Simulation summary

crystal; symmetry; theory; result
AlCo3Ge2; P6/mmm; DFT-LDA; enthalpy of formation -0.40 eV per atom
Cd4S2SeTe; P-4m2, no. 115; DFT-LDA; enthalpy of formation -0.54 eV per atom
Sc2InAlN4; Cmmm; DFT (PBEsol); atomic volume 10.9 Å3/atom
InTlFr2I6; Fm-3m, no. 225; HLE16; harmonic average of the effective mass of holes over crystal directions 0.793 m_e